Simulation summary

r²SCAN+U predicts that NaNiFeF6 [P-31c] has a volume of 12.6 A^3/atom. DFT-r2SCAN predicts that TiCoGa5 [P4/mmm] has an enthalpy of formation of -0.32 eV/atom. DFT-HSE06 gives In2TeSe4 [I4/m] a computed band-gap energy of 2.05 eV. DFT-HSE06 gives TlFe2Cl6 [C2, No. 5] a maximum magnitude of the atomic-sphere moment μ(Fe) of 3.90 μ_B and a maximum magnitude of the atomic-sphere moment μ(Cl) of 0.17 μ_B.